Computed values

WNbSi (Fmmm) (at the lattice parameters of HfWSi) was studied in DFT (r2SCAN), where its electron-phonon mass enhancement parameter λ equals 0.948 and its conduction-electron mean free path at 300 K equals 2.005 nm.